compound & space group & theory & remark & magnetic moment [μB per atom] \\
\hline
ordered Mg0.5Zn0.5Po & #122 & DFT (r2SCAN) & - & 0.0 \\
Yb6Ni3Al7O24 & #220 & DFT (r2SCAN) & the magnetic order is undecided & 0.1 \\
Bi3O2S2Cl & I4mm & r2SCAN+rVV10 & - & 0.0 \\
LiPbBr3 & #63 & r2SCAN+rVV10 & - & 0.0 \\
Co6Fe3Ge3O16 & #1 & DFT (r2SCAN) & - & 0.0 \\
Ra3Mo2O5N2 & #139 & DFT (r2SCAN) & - & 0.0 \\
B2AsP & #115 & DFT (r2SCAN) & - & 0.0 \\
Zr2CuP & #11 & DFT (r2SCAN) & - & 0.0 \\
Na5Cu2Ni3O10 & #12 & r2SCAN+U & the magnetic order is undecided & 0.0 \\
Li7V2O2Br9 & #12 & r2SCAN+U+rVV10 & the magnetic order is undecided & 0.2 \\
KNbF6 & #163 & DFT (r2SCAN) & - & 0.0 \\
LiTaSiO5 & C2/c & DFT (r2SCAN) & - & 0.0 \\
Ta2OsIrSi2 & #26 & DFT-PBE & - & 0.0 \\
BiCr2O6 & P-31m & r2SCAN+U & - & 0.3 \\
RhSn4 & #166 & DFT-PBE & - & 0.0 \\
Cu3Fe3Ge2S10 & P1 & DFT (r2SCAN) & - & 0.0 \\
HfCr2 & #227 & DFT-PBE & - & 0.0 \\
LiV4OF7 & P4mm & r2SCAN+U & - & 0.0 \\
Lu6O7S2 & #6 & DFT-PBE & - & 0.0 \\
AuCdSn & F-43m & DFT-PBEsol & - & 0.0 \\
Cs3TlSn4 & #40 & DFT-PBE & - & 0.0 \\
Lu(OH)3 & P63 & r2SCAN+rVV10 & - & 0.0 \\
O3-CoO2 & - & r2SCAN+U+rVV10 & - & 0.0 \\
BaLaCu4O8 & #47 & DFT (r2SCAN) & the magnetic order is undecided & 0.1 \\
CeFeSi-type TbTiGe & - & DFT-PBE & 4f moments left out & 0.1 \\
claudetite I (As2O3) & - & HSE06+D3 & - & 0.0 \\
NiWN2 & P63/mmc & DFT (r2SCAN) & - & 0.0 \\
Hf2TaCo2Si3 & #63 & DFT-PBE & - & 0.0 \\
CoMnS2 & #26 & DFT (r2SCAN) & - & 0.5 \\
YNbN2 & #194 & DFT (r2SCAN) & - & 0.0 \\
LiBiTe2 & P3m1 & r2SCAN+rVV10 & - & 0.0 \\
Na2UF6 & P321 & r2SCAN+U & - & 0.0 \\